Computed values

* monoclinic HfO2 (P21/c), interstitial Ni, charge 0: r²SCAN (remark: such values missed their lab check) initial-state ΔE_B(O 1s), defective minus perfect crystal, for a single atom 1.9 Å from the defect centre (lower signed value of 2 site types there) 0.70 eV, initial-state O 1s core-level shift (CLS, binding-energy scale) from pristine bulk for one atom in the shell 1.9 Å from the defect center, higher in value of the shell's 2 site classes 0.85 eV, initial-state chemical shift of the oxygen 1s binding energy for one atom 2.0 Å from the centre of the defect, referenced to the perfect lattice 0.52 eV, initial-state chemical shift of the oxygen 1s binding energy for one atom 2.3 Å from the centre of the defect, referenced to the perfect lattice 0.15 eV, initial-state ΔE_B(O 1s), defective minus perfect crystal, for a single atom 2.8 Å from the defect centre (lower signed value of 2 site types there) -0.20 eV, O 1s BE(defective) − BE(pristine), initial state only, 2-atom mean for the higher-valued of 2 kinds of site at 2.8 Å from the defect centre 0.04 eV
* quartz (SiO2) (P3221), O_{i}–P_{Si} pair, in the q = +1 charge state: r²SCAN (remark: such values missed their lab check) initial-state O 1s core-level shift (CLS) in binding energy vs. pristine bulk, mean over 2 atoms 3.6 Å from the defect centre 0.57 eV, initial-state chemical shift of the oxygen 1s binding energy for one atom 3.9 Å from the centre of the defect, referenced to the perfect lattice 0.83 eV, initial-state chemical shift of the oxygen 1s binding energy for one atom 4.1 Å from the centre of the defect, referenced to the perfect lattice 0.78 eV